Simulation summary

1. trigonal W₂ZrO₈ (No. 164), scheme: MBD-FI, parts: layers: the tool for HSE06 with many-body dispersion exfoliation energy (HSE06, no vdW correction) 7.8 meV Å⁻²